monoclinic La6Ru2Ag in C2/m, No. 12, 99Ru nuclear gamma resonance (NGR) spectrum; r2SCAN; isomer shift (IS) at the Ru site relative to Ru metal: -0.09 mm/s; eQV_zz(Ru): 1.67 mm/s; Ru-site Vzz: 21.6 ×10²¹ V/m²; ηQ(Ru): 0.04
tetragonal Sc5RuGa4 in P4/mmm, No. 123, 99Ru nuclear gamma resonance (NGR) spectrum; r2SCAN; isomer shift (IS) at the Ru site relative to Ru metal: -0.09 mm/s; eQV_zz(Ru): 0.28 mm/s; Ru-site Vzz: 3.64 ×10²¹ V/m²; ηQ(Ru): 0.00
rhombohedral V3Ru2Ga2 in R-3m, No. 166, 99Ru nuclear gamma resonance (NGR) spectrum; r2SCAN; isomer shift (IS) at the Ru site relative to Ru metal: -0.24 mm/s; eQV_zz(Ru): 0.22 mm/s; Ru-site Vzz: 2.82 ×10²¹ V/m²; ηQ(Ru): 0.00
Y3Ru4Ga4 in I-43m, 99Ru Mössbauer spectrum; r2SCAN; isomer shift (IS) at the Ru site relative to Ru metal: -0.24 mm/s; eQV_zz(Ru): -0.34 mm/s; Ru-site Vzz: -4.37 ×10²¹ V/m²; ηQ(Ru): 0.00
orthorhombic V2RuIr in Cmcm, No. 63, 99Ru nuclear gamma resonance (NGR) spectrum; r2SCAN; isomer shift (IS) at the Ru site relative to Ru metal: 0.00 mm/s; eQV_zz(Ru): -0.15 mm/s; Ru-site Vzz: -1.96 ×10²¹ V/m²; ηQ(Ru): 0.93
Ta6Nb3Ru in P21/m, 99Ru Mössbauer spectrum; r2SCAN; isomer shift (IS) at the Ru site relative to Ru metal: 0.00 mm/s; eQV_zz(Ru): -0.27 mm/s; Ru-site Vzz: -3.54 ×10²¹ V/m²; ηQ(Ru): 0.32
monoclinic TlAg2RuBr8 in P2/m, No. 10, 99Ru nuclear gamma resonance (NGR) spectrum; r2SCAN+rVV10; isomer shift (IS) at the Ru site relative to Ru metal: -0.68 mm/s; eQV_zz(Ru): -0.34 mm/s; Ru-site Vzz: -4.38 ×10²¹ V/m²; ηQ(Ru): 0.05
orthorhombic WMoRuRh in Pmmm, No. 47, 99Ru nuclear gamma resonance (NGR) spectrum; r2SCAN; isomer shift (IS) at the Ru site relative to Ru metal: 0.03 mm/s; eQV_zz(Ru): 0.09 mm/s; Ru-site Vzz: 1.11 ×10²¹ V/m²; ηQ(Ru): 0.70
CaLaMnRuO6 in Pc, 99Ru Mössbauer spectrum; r2SCAN; isomer shift (IS) at the Ru site relative to Ru metal: -0.07 mm/s; eQV_zz(Ru): 0.22 mm/s; Ru-site Vzz: 2.78 ×10²¹ V/m²; ηQ(Ru): 0.48
monoclinic RuOF2 in P21/c, No. 14, 99Ru nuclear gamma resonance (NGR) spectrum; r2SCAN; isomer shift (IS) at the Ru site relative to Ru metal: -0.38 mm/s; eQV_zz(Ru): 0.80 mm/s; Ru-site Vzz: 10.3 ×10²¹ V/m²; ηQ(Ru): 0.68
cubic RuSi64 in P-43m, No. 215, 99Ru nuclear gamma resonance (NGR) spectrum; r2SCAN; isomer shift (IS) at the Ru site relative to Ru metal: -0.75 mm/s; eQV_zz(Ru): 0.01 mm/s; Ru-site Vzz: 0.09 ×10²¹ V/m²; ηQ(Ru): 0.00
YRuPd2Ga4 in R-3m, 99Ru Mössbauer spectrum; r2SCAN; isomer shift (IS) at the Ru site relative to Ru metal: -0.59 mm/s; eQV_zz(Ru): -0.05 mm/s; Ru-site Vzz: -0.63 ×10²¹ V/m²; ηQ(Ru): 0.00
monoclinic Ba2RuOF6 in Cc, No. 9, 99Ru nuclear gamma resonance (NGR) spectrum; r2SCAN; isomer shift (IS) at the Ru site relative to Ru metal: -0.36 mm/s; eQV_zz(Ru): -0.24 mm/s; Ru-site Vzz: -3.05 ×10²¹ V/m²; ηQ(Ru): 0.71
Y3RuPt2 in P4/mmm, 99Ru Mössbauer spectrum; r2SCAN; isomer shift (IS) at the Ru site relative to Ru metal: -0.15 mm/s; eQV_zz(Ru): 0.29 mm/s; Ru-site Vzz: 3.79 ×10²¹ V/m²; ηQ(Ru): 0.00
cubic MgRu2Si in Fm-3m, No. 225, 99Ru nuclear gamma resonance (NGR) spectrum; r2SCAN; isomer shift (IS) at the Ru site relative to Ru metal: -0.47 mm/s; eQV_zz(Ru): 0.00 mm/s
tetragonal Sc3Mg2Ru in P4/mmm, No. 123, 99Ru nuclear gamma resonance (NGR) spectrum; r2SCAN; isomer shift (IS) at the Ru site relative to Ru metal: -0.02 mm/s; eQV_zz(Ru): 0.34 mm/s; Ru-site Vzz: 4.37 ×10²¹ V/m²; ηQ(Ru): 0.00
orthorhombic RuPd3As2 in Ibam, No. 72, 99Ru nuclear gamma resonance (NGR) spectrum; r2SCAN; isomer shift (IS) at the Ru site relative to Ru metal: -0.51 mm/s; eQV_zz(Ru): -0.20 mm/s; Ru-site Vzz: -2.57 ×10²¹ V/m²; ηQ(Ru): 0.16
monoclinic Ca3Ru2Ge4 in C2/m, No. 12, 99Ru nuclear gamma resonance (NGR) spectrum; r2SCAN; isomer shift (IS) at the Ru site relative to Ru metal: -0.39 mm/s; eQV_zz(Ru): -0.28 mm/s; Ru-site Vzz: -3.68 ×10²¹ V/m²; ηQ(Ru): 0.59
RuRh2Pt in R-3m, 99Ru Mössbauer spectrum; r2SCAN; isomer shift (IS) at the Ru site relative to Ru metal: 0.00 mm/s; eQV_zz(Ru): 0.12 mm/s; Ru-site Vzz: 1.53 ×10²¹ V/m²; ηQ(Ru): 0.00
YTaRu2 in Fm-3m, 99Ru Mössbauer spectrum; r2SCAN; isomer shift (IS) at the Ru site relative to Ru metal: -0.11 mm/s; eQV_zz(Ru): 0.00 mm/s
monoclinic NaRuMo2O8 in C2/m, No. 12, 99Ru nuclear gamma resonance (NGR) spectrum; r2SCAN; isomer shift (IS) at the Ru site relative to Ru metal: -0.53 mm/s; eQV_zz(Ru): -1.47 mm/s; Ru-site Vzz: -19.0 ×10²¹ V/m²; ηQ(Ru): 0.01
monoclinic Ag3RuBr7 in Cm, No. 8, 99Ru nuclear gamma resonance (NGR) spectrum; r2SCAN+rVV10; isomer shift (IS) at the Ru site relative to Ru metal: -0.54 mm/s; eQV_zz(Ru): 1.22 mm/s; Ru-site Vzz: 15.8 ×10²¹ V/m²; ηQ(Ru): 0.03
tetragonal ordered Hf1.5Zr0.5Ru in P4/mmm, No. 123, 99Ru nuclear gamma resonance (NGR) spectrum; r2SCAN; isomer shift (IS) at the Ru site relative to Ru metal: -0.08 mm/s; eQV_zz(Ru): -0.03 mm/s; Ru-site Vzz: -0.45 ×10²¹ V/m²; ηQ(Ru): 0.00
tetragonal ZnRuTaO6 in P42nm, No. 102, 99Ru nuclear gamma resonance (NGR) spectrum; r2SCAN; isomer shift (IS) at the Ru site relative to Ru metal: 0.04 mm/s; eQV_zz(Ru): 0.09 mm/s; Ru-site Vzz: 1.20 ×10²¹ V/m²; ηQ(Ru): 0.73